Simulation summary

Ti3GeO8 in P2 by LAK -> formation energy -3.0 eV per atom
Pb2ZrSnO6 in P4/mmm by PET-MAD-S 1.6 (machine-learned potential) -> volume 14 Å³ per atom
TiSnPb2O6 in P4mm, -3% biaxial strain in the (001) plane by HSEsol -> computed smallest direct gap 3.004 eV
CuNi in Cmmm by DFT-LDA (remark: doubtful: the average over energy may be far from the value at the Fermi level itself, and can even change the other way) -> density of states within about 0.2 eV of the Fermi level 0.879 states/eV per atom
SnNbSe2Te2 in P2/m, on the lattice of NbPtSe2Te2 by DFT (PBE) -> density of states within about 0.2 eV of the Fermi level 0.441 states/eV per atom
SnGeSSe in Pmc2_1 by DFT-LDA -> formation energy -0.4 eV per atom
Ga2NI in P-6m2 by rVV10 -> formation energy -0.1 eV per atom
WMo3Te8 in Imm2, -1% biaxial strain in the (010) plane by DFT-LDA -> computed band gap 0.8 eV